Simulation summary

| crystal | space group | case | theory | average distance between the defect H atom and 2 neighboring W atoms [Å] |
|---|---|---|---|---|
| tungstenite (WS2) | P6_3/mmc | Cl(S)-H(i) complex, 2H polytype, lattice fixed to experiment, defect charge -1, point group Cs | RPBE | 1.818 |